* CaTi4O9 [P4/n]: r²SCAN energy of formation -3.26 eV/atom
* Cs2LiNbTe4 [Fddd, #70]: r2SCAN+rVV10 energy of formation -0.99 eV/atom
* Ga4Sb3P [I-42m]: r2SCAN+rVV10 energy of formation -0.25 eV/atom
* SrCuScS3 [Cmcm]: HSE energy of formation -1.81 eV/atom
* AuIn3O6 [P-1]: r2SCAN+rVV10 energy of formation -1.47 eV/atom
* LaMg4Rh2 [P4_2/mnm, #136]: r²SCAN energy of formation -0.45 eV/atom
* CaW2O6 [Cmcm, #63], no spin: r2SCANh energy of formation -2.46 eV/atom
* calcite-type CrBO3: r²SCAN energy of formation -2.52 eV/atom
* TmMn2 [P63/mmc]: r²SCAN energy of formation -0.12 eV/atom
* TiS2 [R-3m, #166]: rev-vdW-DF2 energy of formation -1.37 eV/atom; vs measured: TiS2 (P-3m1): formation enthalpy -407.1 kJ/mol (298 K)
* Ca3Al2O6 [I4/mmm, #139]: r2SCANh energy of formation -3.27 eV/atom; vs measured: Ca3Al2O6 (Pa-3): formation enthalpy -3587.8 kJ/mol (298.15 K)
* TmCrB4 [Pbam]: r²SCAN energy of formation -0.75 eV/atom
* Ra4Bi2O [I4mm, #107]: r2SCAN+rVV10 energy of formation -1.57 eV/atom
* DyNiGa4 [Cmcm, #63]: r²SCAN energy of formation -0.57 eV/atom
* TlZn3GaO6 [R3m]: r²SCAN energy of formation -1.53 eV/atom
* CuC2N3 [Cmcm, #63]: rev-vdW-DF2 energy of formation 0.31 eV/atom